First-principles data

Q: What does HSE06 give for an Os dopant on a Si site in α-quartz SiO₂ in P3₂21, trigonal (total spin moment of 2 μB in the 0 charge state and 3 μB in the -1 charge state, with a metastable structure in the 0 charge state)?
A: The total mass-weighted distortion ΔQ (0/-1) is 2.95 amu^½ Å and the max. atomic displacement, 0/-1 is 0.27 Å.

Task: estimate the HISS result for Ca on Hf's site in monoclinic HfO2 in P21/c (net spin 0 μB at charge 0 and 1 μB at charge -1, in a metastable form at charge -1) (remark: one charge is never the lowest (negative U)).
Answer: total mass-weighted distortion ΔQ (0/-1) 6.82 amu^½ Å and max. atomic displacement, 0/-1 1.12 Å